Relaxed structures from a DFT study of an N dangling bond (backed by two Si) near the interface of Si3N4 on GaN(1-100)

They can include metastable forms and reference structures, such as a clean host or a free molecule. Learned potentials proposed many of the starting structures, and made any amorphous part.

A reaction's end (Ga80H17N150Si50, net moment 1 μB), relaxed in HSE06:
297
Lattice="12.7344 0 0 0 10.3688 0 -0.7444 -0.0573 24.4299" pbc="T T T"
Ga 4.688 2.414 0.446
Ga 7.787 2.587 0.446
Ga 10.942 2.434 0.527
N 4.562 4.463 0.525
N 1.43 9.604 0.618
Ga 1.469 2.523 0.66
N 1.296 4.572 0.697
N 7.695 4.603 0.695
N 10.847 9.686 0.691
N 10.83 4.452 0.75
N 4.739 9.686 0.849
Ga 1.281 7.682 0.91
Ga 4.556 7.745 0.924
Ga 10.838 7.721 0.932
Ga 7.716 7.707 0.956
N 7.771 9.646 0.974
N 9.338 1.945 1.54
Ga 12.543 10.331 1.52
N 3.099 1.927 1.597
N 12.545 1.917 1.555
N 6.256 1.985 1.574
Ga 2.957 5.131 1.575
Ga 3.035 10.336 1.636
Ga 9.356 0.007 1.733
Ga 6.106 5.123 1.681
Ga 9.28 5.133 1.737
Ga 12.445 5.141 1.692
Ga 6.224 0.049 1.789
N 2.918 7.082 1.751
N 6.106 7.06 1.833
N 12.418 7.099 1.848
N 9.283 7.072 1.876
Ga 12.523 2.539 3.434
Ga 3.024 2.558 3.444
Ga 9.339 2.554 3.442
N 2.972 4.512 3.439
N 12.527 9.718 3.423
Ga 6.182 2.569 3.451
N 6.129 4.508 3.506
N 9.306 4.494 3.545
N 12.492 4.491 3.512
N 2.979 9.698 3.472
Ga 2.94 7.733 3.567
Ga 6.131 7.749 3.616
Ga 9.312 7.749 3.646
Ga 12.48 7.758 3.619
N 6.168 9.713 3.584
N 9.356 9.713 3.552
N 1.401 1.932 4.368
N 4.593 1.931 4.409
N 7.762 1.932 4.41
N 10.937 1.926 4.391
Ga 1.372 5.139 4.403
Ga 4.537 5.153 4.428
Ga 1.377 10.346 4.381
Ga 4.554 10.348 4.441
Ga 10.963 10.345 4.424
Ga 10.911 5.141 4.46
Ga 7.717 5.152 4.46
N 1.355 7.098 4.481
N 4.526 7.107 4.493
N 7.713 7.104 4.527
N 10.903 7.098 4.532
Ga 7.764 10.352 4.471
Ga 1.386 2.559 6.234
N 1.373 9.703 6.23
Ga 4.573 2.571 6.26
Ga 7.75 2.567 6.268
Ga 10.935 2.554 6.257
N 1.381 4.513 6.253
N 4.552 4.523 6.27
N 7.723 4.515 6.29
N 10.912 4.504 6.295
Ga 1.364 7.742 6.303
Ga 7.721 7.749 6.342
Ga 10.907 7.739 6.344
Ga 4.541 7.753 6.317
N 4.545 9.71 6.27
N 7.753 9.705 6.286
N 10.951 9.699 6.264
Ga 6.15 -0.013 7.168
N -0.198 1.919 7.187
N 2.974 1.936 7.183
N 6.157 1.943 7.208
N 9.346 1.925 7.194
Ga -0.215 5.136 7.195
Ga 9.313 5.142 7.224
Ga 2.965 5.156 7.203
Ga 6.137 5.161 7.221
N 2.951 7.11 7.222
N 6.126 7.116 7.245
N 9.307 7.097 7.247
N 12.51 7.093 7.221
Ga -0.196 10.333 7.193
Ga 2.95 10.349 7.177
Ga 9.354 10.338 7.177
Ga -0.193 2.536 9.049
Ga 2.98 2.586 9.032
Ga 9.345 2.554 9.049
N -0.211 4.488 9.032
N 2.983 4.535 9.05
Ga -0.243 7.727 9.045
Ga 2.952 7.758 9.047
N -0.189 9.684 9.033
N 2.957 9.715 9.009
N 6.152 9.729 8.98
N 9.344 9.683 8.989
Ga 6.161 2.595 9.065
N 6.144 4.539 9.059
N 9.293 4.503 9.064
Ga 9.284 7.728 9.079
Ga 6.13 7.772 9.076
Ga 4.564 0.036 9.871
Ga 7.757 -0.015 9.882
Ga 10.91 5.098 9.948
N 1.351 7.096 9.947
N 10.89 7.053 9.943
Ga 10.929 10.29 9.925
N 1.417 1.911 9.991
N 7.76 1.949 9.995
N 10.946 1.877 9.971
N 4.552 1.996 10.005
Ga 1.377 5.135 9.961
Ga 4.575 5.181 10.014
Ga 7.707 5.16 10.041
N 4.533 7.133 9.985
N 7.693 7.112 10.038
Ga 1.395 10.325 9.994
N 4.61 9.786 11.642
N 10.932 9.592 11.716
N 7.76 9.692 11.652
Ga 1.457 2.527 11.836
Ga 10.971 2.461 11.827
N 10.899 4.404 11.752
N 1.405 4.472 11.783
Ga 10.832 7.649 11.766
Ga 1.298 7.739 11.753
Ga 4.489 7.83 11.79
Ga 7.793 2.604 11.855
Ga 4.562 2.679 11.87
N 4.609 4.625 11.88
N 7.657 4.556 11.903
Ga 7.644 7.769 11.896
N 1.428 9.697 11.856
Ga 6.217 0.055 12.544
N 6.17 1.977 12.64
N -0.3 6.961 12.631
Ga -0.236 4.963 12.706
N 2.855 7.106 12.704
Ga 9.343 10.145 12.663
Ga 3.135 -0.03 12.768
N 9.376 1.747 12.792
N -0.1 1.859 12.752
Ga 9.33 4.97 12.78
Ga 2.944 5.172 12.761
N 9.265 6.953 12.765
Ga -0.229 10.253 12.758
N 6.004 7.383 12.936
N 3.03 1.934 12.978
Ga 6.117 5.314 13.045
H 6.162 2.153 13.645
N 3.838 9.173 14.139
Si 2.673 7.984 14.229
H 11.98 9.905 14.16
Si -0.293 7.416 14.297
N 8.91 9.186 14.26
N 9.293 3.915 14.372
N -0.311 4.053 14.351
N 3.173 4.352 14.411
Si 9.274 7.54 14.44
Si 5.454 8.578 14.378
N 6.352 10.005 14.372
Si 9.575 2.224 14.5
Si -0.109 2.392 14.458
Si 2.908 2.671 14.648
N 1.057 8.448 14.611
N 10.881 7.514 14.946
N 6.028 4.997 14.992
N 11.156 1.799 15.119
Si 7.835 10.074 15.222
N 1.397 2.151 15.395
N 0.284 6.293 15.429
H 11.153 0.875 15.531
Si 4.479 4.429 15.522
N 8.416 6.362 15.519
N 8.573 1.264 15.606
N 2.875 7.156 15.692
N 5.565 7.569 15.737
N 4.263 2.66 15.805
Si 9.175 4.707 15.863
Si -0.366 4.829 15.852
H 10.94 7.316 15.938
Si 6.741 6.327 16.038
Si 1.275 7.452 16.095
H 7.326 3.538 16.462
N 10.772 4.859 16.517
N 7.593 9.181 16.647
Si 4.201 7.125 16.688
N 2.217 0.106 16.903
N 8.254 3.575 16.881
N 4.261 5.376 16.981
Si 1.61 1.751 17.136
H 1.565 4.875 17.128
N 0.628 4.503 17.24
Si 8.659 1.897 17.263
Si 4.408 2.244 17.467
N 0.794 8.019 17.574
H 9.963 9.767 17.724
N 6.6 6.251 17.889
Si 1.036 9.718 17.866
N 4.763 0.605 18.021
Si 8.57 9.436 17.975
N 12.045 9.94 17.951
N 2.834 2.522 18.138
Si 10.871 5.33 18.13
N 3.837 8.097 18.079
Si 3.425 9.837 18.1
N 7.717 0.637 18.229
N 5.616 3.287 18.227
Si 5.364 5.087 18.245
N 0.228 1.991 18.267
N 10.081 2.1 18.283
N 10.915 7.02 18.325
Si 12.085 8.204 18.478
Si 11.496 1.037 18.711
Si 0.368 3.689 18.726
H 2.337 6.187 18.863
N 8.464 8.035 18.945
Si 6.184 0.251 18.989
N 9.338 5.118 18.979
N 11.572 4.199 19.242
Si 6.843 7.504 19.243
N 2.09 9.845 19.243
Si 9.958 3.508 19.413
Si 9.541 6.816 19.403
Si 3.423 6.998 19.409
N 6.027 8.999 19.413
N 4.764 5.845 19.705
Si 5.798 2.761 19.89
Si 2.755 2.882 19.86
N 1.565 4.165 19.917
H 7.504 4.352 19.89
N -0.144 8.364 20.085
H 5.441 8.948 20.24
N 11.047 0.454 20.366
N 6.043 1.165 20.479
N 4.317 3.254 20.495
Si 1.486 8.922 20.522
N 6.954 3.836 20.579
N 2.818 7.823 20.813
N 9.446 2.818 20.931
N 2.108 1.812 21.003
H 12.067 3.342 20.953
N 9.979 6.874 21.02
N 6.886 7.227 20.984
Si 4.782 4.787 21.106
H 10.694 6.175 21.233
Si 11.875 9.503 21.17
H 6.982 6.267 21.274
H 2.761 1.138 21.375
Si 1.75 4.971 21.467
Si 10.617 1.702 21.56
N -0.643 2.531 21.559
N 0.695 9.774 21.812
Si 8.019 3.229 21.872
N 3.352 5.2 21.875
Si 0.951 2.314 22.152
Si 5.892 1.003 22.281
N 1.165 6.378 22.364
Si 9.78 7.82 22.392
Si 6.941 8.257 22.43
H 11.566 3.905 22.47
Si 2.621 7.44 22.5
N 10.975 9.052 22.531
N 8.514 9.025 22.644
N 1.21 3.911 22.662
N 5.581 4.842 22.679
N 5.743 9.581 22.654
N 7.115 2.098 22.897
N 8.448 4.594 22.854
N 11.452 4.846 22.864
N 2.688 9.173 23.105
N 10.133 1.313 23.197
N 4.436 1.246 23.293
Si 0.331 5.189 23.43
Si 4.075 5.285 23.427
Si 9.832 10.013 23.386
Si 1.218 10.072 23.386
Si 6.994 5.327 23.517
Si 4.188 9.915 23.524
N 1.023 1.381 23.563
Si 9.95 5.151 23.58
N 6.894 7.024 23.638
N 9.886 6.813 23.737
N 3.746 6.917 23.675
H 0.008 6.81 24.083
H 6.97 9.845 24.42
